Ga₄N₃As (P3m1, no. 156), uniaxial strain ε = +1.5% along [1-100] by GFN1-xTB (tight binding) => atomic volume 15.8 Å^3/atom
ordered GaTe₀.₅Se₀.₅ (P3m1, no. 156) by PBEsol+D3 => atomic volume 26.9 Å^3/atom